First-principles data

α-cristobalite SiO2(101) with 4.9 Q³ silanols/nm², intact adsorbed SiH2(NEt2)2, coverage 0.61 per nm²
functional: r2SCAN on r2SCAN+rVV10 geometries
vacuum level (VL) shift due to the adsorbate, referenced to the adsorbate-free surface: -0.86 eV